Calculated properties

monoclinic MgCa$_{2}$C$_{3}$N$_{6}$ in C2/m, no. 12 / PBEsol / average distance from Ca to its 6 nearest neighbors 2.431 angstrom / average distance from Mg to its 6 nearest neighbors 2.223 angstrom